Ag (space group Fm-3m), (111)[11-2] shear loading, all other σij = 0; r²SCAN; shortest Ag–Ag bond length at peak stress among bonds present in the unstrained crystal: 2.85 Å; largest separation of initially neighboring silver atoms at the highest stress reached: 3.09 Å